DFT results

The (11-20) surface of AuCoS2 in P63/mmc (6.6 Å film) was studied in HSE06, where its electron affinity equals 4.89 eV.